[optB88-vdW//rev-vdW-DF2] an adlayer of OH on Al/Sc-terminated Al3Sc(111), 1.16 nm² cell (remark: not checked against measurements): ΔEf per adsorbate at 0.9 nm^-2 vs. H2O(g) and H2(g), mean = -1.59 eV, ΔEf per adsorbate at 3.4 nm^-2 vs. H2O(g) and H2(g), mean = -1.54 eV, ΔEf per adsorbate at 6.9 nm^-2 vs. H2O(g) and H2(g), mean = -1.53 eV, ΔEf per adsorbate at 10.3 nm^-2 vs. H2O(g) and H2(g), mean = -1.49 eV, ΔEf per adsorbate at 13.8 nm^-2 vs. H2O(g) and H2(g), mean = -1.44 eV
[DFT-r2SCAN] L12 Pt3Ga, r²SCAN geometry (remark: the lattice has imaginary phonons at 295 K in one or more functionals): ρ₀ × λ, isotropic constant electron mean free path = 11.2 ×10⁻¹⁶ Ω m²
[DFT-HSE06] h-BN, Na substitutional on B: nearest-neighbour distance dNN of Na (neighbour: N), charge -2 = 2.13 angstrom, sodium displacement from the lattice site in the -2 charge state = 0.97 angstrom
[TASK] Ga vacancy near the interface of Al2O3 on GaN(0001), GaN side of interface 2, the N-face (000-1) of GaN facing Al2O3, 1.6 Å in, 4 N neighbours (remark: one site in one model; the same calculation in HSE06 missed its lab check): E(-1/-2) − EV, with EV of GaN = 1.44 eV
[transition-state theory on rev-vdW-DF2//r2SCAN+rVV10] amorphous TiO2 with 4.1 OH/nm², reaction O-H* + Ru(EtCp)(dmpd) → O-Ru(EtCp)* + Hdmpd (Ru(EtCp)(dmpd) = (2,4-dimethylpentadienyl)(ethylcyclopentadienyl)ruthenium), 1.46 nm² slab cell, gas phase at 10 Pa (remark: this method missed its lab check on sticking probabilities; a lower path may exist; one patch of a glass that a learned potential made): Arrhenius Ea of the reaction from the adsorbed state at 250 °C = 0.81 eV, log10 of the forward rate constant from the adsorbed state (s⁻¹) at 250 °C = 4.0, log10 kr (reverse reaction, kr in s⁻¹) at 250 °C = 6.9, log10 of the one-way (forward) rate per site in s⁻¹ at 250 °C, with no reverse reaction = 1.2
[rev-vdW-DF2] N at a subsurface interstitial site of Ru(10-10), most stable subsurface site at depths of 2.15 to 4.3 Å, 1.4 N per nm² (remark: this method missed its lab check on pure metals): energy of absorption per N atom from NH3 gas with release of 3/2 H2 gas (negative if exothermic) = 2.62 eV, energy relative to adsorbed N = 2.52 eV
[DFT-PBEsol] a 3-atom Zn cluster on bare monoclinic HfO2(-111), lowest form found, unreacted with the surface (remark: the same calculation in r2SCAN+rVV10 missed its lab check): average adatom–adatom binding energy per atom of the cluster, isolated-adatom reference (positive = attractive) = 0.26 eV, reaction energy for cluster(N) → cluster(N−1) + isolated adatom, all adsorbed = 0.59 eV, energy per metal atom referenced to the bulk phase of the metal = 0.95 eV, mean adsorption energy per atom relative to free atoms (positive = exothermic) = 0.64 eV
[B2GP-PLYP-D3(BJ)//ωB97X-D3(BJ)] electron-induced heterolytic cleavage SiF(NH2)3 → Si(NH2)3⁺ + F⁻ in the gas phase (remark: not checked against measurements): thermochemical threshold Eth(0 K) = 8.94 eV